At the r²SCAN+rVV10 level, monoclinic HgZn$_{4}$BeTe$_{6}$ (mercury zinc beryllium telluride) (Cm) shows a hydrogenic acceptor ionization energy E$_{A}$ of 57.9 meV, a hydrogenic acceptor radius of 11.3 Å, a hydrogenic donor ionization energy E$_{D}$ of 15.6 meV, a donor Bohr radius of 42.3 Å and a static permittivity ε$_{s}$ in the screened Coulomb potential of a point charge of 10.9.

At the r²SCAN+rVV10 level, monoclinic Ag$_{2}$CdSiTeSe$_{3}$ (Cm) shows a hydrogenic acceptor ionization energy E$_{A}$ of 143.4 meV, a hydrogenic acceptor radius of 4.7 Å, a hydrogenic donor ionization energy E$_{D}$ of 14.6 meV, a donor Bohr radius of 46.4 Å and a static permittivity ε$_{s}$ in the screened Coulomb potential of a point charge of 10.6.

At the DFT-r2SCAN level, PtSiS (Pca21) shows a hydrogenic acceptor ionization energy E$_{A}$ of 20.5 meV, a hydrogenic acceptor radius of 19.4 Å, a hydrogenic donor ionization energy E$_{D}$ of 12.7 meV, a donor Bohr radius of 31.9 Å and a static permittivity ε$_{s}$ in the screened Coulomb potential of a point charge of 17.8.

At the r²SCAN+D4 level, As2Se2S (Pnma) shows a hydrogenic acceptor ionization energy E$_{A}$ of 46.9 meV, a hydrogenic acceptor radius of 4.3 Å and a static permittivity ε$_{s}$ in the screened Coulomb potential of a point charge of 41.9.

According to r²SCAN+rVV10, 2H-MoSe$_{2}$ has a hydrogenic acceptor ionization energy E$_{A}$ of 85.1 meV, a hydrogenic acceptor radius of 6.9 Å, a hydrogenic donor ionization energy E$_{D}$ of 53.4 meV, a donor Bohr radius of 10.9 Å and a static permittivity ε$_{s}$ in the screened Coulomb potential of a point charge of 12.4.

At the DFT-r2SCAN level, trigonal ScGeO$_{3}$ (P-31m) shows a hydrogenic acceptor ionization energy E$_{A}$ of 215.6 meV, a hydrogenic acceptor radius of 3.0 Å, a hydrogenic donor ionization energy E$_{D}$ of 139.9 meV, a donor Bohr radius of 4.7 Å and a static permittivity ε$_{s}$ in the screened Coulomb potential of a point charge of 11.4.

At the r²SCAN+rVV10 level, monoclinic Ag$_{2}$Al$_{2}$Te$_{3}$S (C2) shows a hydrogenic acceptor ionization energy E$_{A}$ of 90.3 meV, a hydrogenic acceptor radius of 8.3 Å, a hydrogenic donor ionization energy E$_{D}$ of 30.4 meV, a donor Bohr radius of 25.7 Å and a static permittivity ε$_{s}$ in the screened Coulomb potential of a point charge of 9.2.

According to DFT-r2SCAN, rhombohedral Cd$_{7}$ZnSe$_{8}$S$_{8}$ (R3) has a hydrogenic acceptor ionization energy E$_{A}$ of 40.3 meV, a hydrogenic acceptor radius of 11.7 Å and a static permittivity ε$_{s}$ in the screened Coulomb potential of a point charge of 15.4.

According to r²SCAN+rVV10, monoclinic In$_{15}$GaS$_{16}$ (indium gallium sulfide) (Pm) has a hydrogenic acceptor ionization energy E$_{A}$ of 32.1 meV, a hydrogenic acceptor radius of 14.7 Å, a hydrogenic donor ionization energy E$_{D}$ of 23.1 meV, a donor Bohr radius of 20.4 Å and a static permittivity ε$_{s}$ in the screened Coulomb potential of a point charge of 15.0.

At the r²SCAN+rVV10 level, orthorhombic InS (Pnnm) shows a hydrogenic acceptor ionization energy E$_{A}$ of 30.5 meV, a hydrogenic acceptor radius of 15.3 Å, a hydrogenic donor ionization energy E$_{D}$ of 21.7 meV, a donor Bohr radius of 21.6 Å and a static permittivity ε$_{s}$ in the screened Coulomb potential of a point charge of 15.2.

At the r²SCAN+rVV10 level, monoclinic KTlLa$_{2}$Se$_{4}$ (potassium thallium lanthanum selenide) (P2/m) shows a hydrogenic acceptor ionization energy E$_{A}$ of 29.2 meV, a hydrogenic acceptor radius of 15.5 Å and a static permittivity ε$_{s}$ in the screened Coulomb potential of a point charge of 16.1.

At the r²SCAN+rVV10 level, monoclinic CsRbSnGeI$_{4}$Br$_{2}$ (P2$_{1}$) shows a hydrogenic acceptor ionization energy E$_{A}$ of 4.9 meV, a hydrogenic acceptor radius of 58.5 Å, a hydrogenic donor ionization energy E$_{D}$ of 10.2 meV, a donor Bohr radius of 27.3 Å and a static permittivity ε$_{s}$ in the screened Coulomb potential of a point charge of 25.4.

According to DFT-r2SCAN, tetragonal SnSiS$_{4}$ (I-4) has a hydrogenic acceptor ionization energy E$_{A}$ of 263.9 meV, a hydrogenic acceptor radius of 3.6 Å and a static permittivity ε$_{s}$ in the screened Coulomb potential of a point charge of 8.0.